bare hexagonal La2O3(0001), etch step COF2(g) → COF (on 1 La and 1 O) + F (on 3 La), with the surface's La-O formed (COF2 breaking its C-F bond), 1.20 nm² cell
functional: r²SCAN+rVV10
remark: charges from the smooth valence density
total QTAIM charge of the gas-derived atoms with the reaction products adsorbed: -0.32 e

bare (10-10) surface of wurtzite ZnO, etch step Cl2(g) → Cl (on 1 O and 1 Zn) + Cl (on 2 Zn), with the surface's Zn-O formed, and Zn-O parted (Cl2 breaking its Cl-Cl bond), 1.34 nm² cell
functional: r²SCAN+rVV10
remark: charges from the smooth valence density
net Bader charge on the atoms originating from the gas at the transition state: -0.48 e
total QTAIM charge of the gas-derived atoms with the reaction products adsorbed: -0.45 e

pristine monoclinic ZrO2(-111), etch step ClF3(g) → ClF2 (on 1 O) + F (on 1 Zr) (ClF3 breaking its Cl-F bond), 1.33 nm² cell
functional: r²SCAN+rVV10
remark: other bonds change too; charges from the smooth valence density
net Bader charge on the atoms originating from the gas at the transition state: -0.40 e

bare α-quartz SiO2(0001), closed by siloxane bridges, reaction N2H4 → NHNH2* + H* (dissociative adsorption), 1.44 nm² cell
functional: r²SCAN+rVV10
remark: the saddle covers only part of the step; the saddle may be that of another motion; charges from the smooth valence density
net Bader charge on the gas-derived atoms at the transition state: -0.04 e

clean (10-10) surface of AlN, reaction Si2H6(g) → SiH3* + SiH3* (dissociative adsorption; SiH3 goes to the N atom and SiH3 to the Al atom) at two bonded surface atoms (bare Al and bare N), 1.23 nm² cell
functional: r²SCAN+rVV10
remark: other bonds change too; charges from the smooth valence density
net Bader charge on the gas-derived atoms at the transition state: -0.05 e